| compound | symmetry | system | functional | ionization potential (IP) [eV] |
|---|---|---|---|---|
| lithium magnesium hydride LiMgH3 | R-3, rhombohedral | (11-20)-oriented surface, film 5.0 angstroms in thickness | HSE06 | 5.57 |
| Hg2CdSeTe2 | Cmc2_1, orthorhombic | (100)-oriented surface, film 20.2 angstroms in thickness | LDA | 5.26 |